DFT results

formula; symmetry; case; method; result
Fe3GeC; No. 221; -; PBEsol; "unit-cell parameter a 3.694 Å; crystal density 8.309 g/cm3; average nearest-neighbor distance ⟨dNN⟩ 2.000 Å; mean Ge–neighbor distance (12 nearest neighbors) 2.612 Å"
In2GeSiO7; No. 8; H dopant on an O site (site 3 of 5), 1-in-21 replacement; PBEsol; "unit-cell parameter a 6.599 Å; unit-cell edge length b 8.889 Å; unit-cell parameter c 4.897 Å; mean dopant-site bond length (CN = 2) 1.896 Å; change in average atomic volume 2.274 %"